| Formula | Symmetry | Theory | Largest atomic moment [μB] | Magnetisation [T] | Lead of parallel spins over the best other order [meV per magnetic atom] |
|---|---|---|---|---|---|
| Mn2FeTaO6 | R3 | r2SCAN+U | 4.18 | 0.00 | -64 |